1. GaAlN2 (P3m1): SevenNet-l3i5+D3(BJ) (machine-learned potential) heat of formation -1.07 eV atom⁻¹
2. cubic perovskite lanthanum aluminate: AM05 heat of formation -3.35 eV atom⁻¹; vs observed: La2Al2O6 (R-3c): formation enthalpy -3588 kJ/mol (298 K)
3. rhombohedral InGaScAlO6 (R3, no. 146): r2SCAN meta-GGA (remark: doubtful: it includes the strain energy of another functional's geometry) heat of formation -2.73 eV atom⁻¹
4. orthorhombic lanthanum cuprate: DFT (PBE) heat of formation -2.60 eV atom⁻¹
5. cubic CoTi2 (Fm-3m, no. 225): DFT (PBE) heat of formation -0.03 eV atom⁻¹
6. orthorhombic WTeO6 (Pmm2, no. 25): DFT (PBEsol) heat of formation -1.49 eV atom⁻¹
7. Y2O3 (P42/mcm): MACE-MPA-0 (machine-learned potential) heat of formation -3.38 eV atom⁻¹; vs observed: Y2O3 (Ia-3): formation enthalpy -1905.3 kJ/mol, or -3.9494 eV/atom (298 K)
8. Cd5SeTe4 (R3m): DFT (PBEsol) heat of formation -0.40 eV atom⁻¹
9. trigonal Ge7Si (P3m1, no. 156): revPBE (remark: doubtful: it includes the strain energy of another functional's geometry) heat of formation 0.03 eV atom⁻¹
10. hexagonal MnBC (P-6m2, no. 187): DFT (PBEsol) (remark: doubtful: it includes the strain energy of another functional's geometry) heat of formation 0.09 eV atom⁻¹
11. monoclinic In7P4As3 (Cm, no. 8): PET-MAD-S 1.6 (machine-learned potential) heat of formation -0.37 eV atom⁻¹
12. InGaAl2Se6 (R3): PW91 (remark: doubtful: it includes the strain energy of another functional's geometry) heat of formation -0.64 eV atom⁻¹
13. CuGeP2 (I-42d): PET-OMat-S (machine-learned potential) heat of formation -0.06 eV atom⁻¹
14. Pt2PdNiGe4 (Pm): DFT (PBEsol) heat of formation -0.46 eV atom⁻¹
15. GeBi2Te4, sheet: PET-OMat-S (machine-learned potential) heat of formation -0.19 eV atom⁻¹
16. tetragonal indium monotelluride (I4/mcm, no. 140): WC heat of formation -0.28 eV atom⁻¹; vs observed: formation enthalpy -17.2 kcal/mol (298 K)
17. orthorhombic V2SeS (Imm2, no. 44): LAK (remark: doubtful: it includes the strain energy of another functional's geometry) heat of formation -0.61 eV atom⁻¹
18. rhombohedral HfCo3 (R-3m, no. 166): r2SCAN meta-GGA heat of formation -0.12 eV atom⁻¹
19. Hf2ZrNbO8 (Amm2): DFT (PBE) (remark: doubtful: it includes the strain energy of another functional's geometry) heat of formation -3.19 eV atom⁻¹
20. monoclinic Ge3Sn (Cm, no. 8): DFT (PBE) heat of formation 0.06 eV atom⁻¹
21. Ga3PAsSb (P3m1): DFT (PBEsol) heat of formation -0.22 eV atom⁻¹
22. orthorhombic ZrTiSi2 (Cmmm, no. 65): DFT (PBEsol) heat of formation -0.60 eV atom⁻¹
23. tetragonal GeBiSbS4 (I-4m2, no. 119): DFT-LDA heat of formation -0.30 eV atom⁻¹
24. tetragonal MgAg2SiS4 (I-4, no. 82): DFT-LDA (remark: doubtful: it includes the strain energy of another functional's geometry) heat of formation -0.73 eV atom⁻¹
25. tetragonal Ti3Ta2Ru4Cu (P4mm, no. 99): RPBE (remark: doubtful: it includes the strain energy of another functional's geometry) heat of formation -0.42 eV atom⁻¹
26. NaScZr2O6 (P4/mmm): MACE-MPA-0 (machine-learned potential) heat of formation -2.90 eV atom⁻¹
27. orthorhombic TaPt2Si3 (Pmc2_1, no. 26): r2SCAN meta-GGA heat of formation -0.63 eV atom⁻¹
28. rhombohedral PbSi4C5 (R3m, no. 160): PBE+D3 heat of formation 0.26 eV atom⁻¹
29. rhombohedral LiAuTa2O6 (R3, no. 146): DFT (PBEsol) (remark: doubtful: it includes the strain energy of another functional's geometry) heat of formation -2.22 eV atom⁻¹
30. triclinic GeHfSiO6 (P1, no. 1): DFT (PBEsol) heat of formation -2.64 eV atom⁻¹
31. cubic Ba7CaPb8O24 (Pm-3m, no. 221): SevenNet-l3i5+D3(BJ) (machine-learned potential) heat of formation -1.76 eV atom⁻¹
32. trigonal ZrSi4C5 (P3m1, no. 156): DFT (PBEsol) heat of formation -0.11 eV atom⁻¹